r2SCAN gives Al2Am6S14Si (P3) a magnetization M of 1.6 μ_B/atom.
r²SCAN+rVV10 gives C15H14ClCuN3O6 (P-1) a magnetization M of 0.0 μ_B/atom.
r²SCAN+rVV10 gives AgKPuS2Se (P2_1/m) a magnetization M of 0.7 μ_B/atom.
r²SCAN+rVV10 gives Ba2Ni2Rh (R-3m) a magnetization M of 0.2 μ_B/atom.
r2SCAN gives Ni3Rh3Cu (P63/m) a magnetization M of 0.9 μ_B/atom.
r2SCAN predicts that InO6PtSr2 (Fm-3m) has a magnetization M of 0.1 μ_B/atom.
r²SCAN+U predicts that F12K4NaNi3 (Im-3m) has a magnetization M of 0.0 μ_B/atom.
r²SCAN+U gives Cl2MnO6Rb2V2 (Iba2) a magnetization M of 0.0 μ_B/atom.
r²SCAN+rVV10 predicts that La2MgNSr (P4/mmm) has a magnetization M of 0.0 μ_B/atom.
r2SCAN predicts that NpO10P2Ra2 (C2/m) has a magnetization M of 0.1 μ_B/atom.
r2SCAN predicts that Ge2NbSc2Ti (P-4m2) has a magnetization M of 0.1 μ_B/atom.
r2SCAN gives NTiV2 (P4/nmm) a magnetization M of 0.0 μ_B/atom.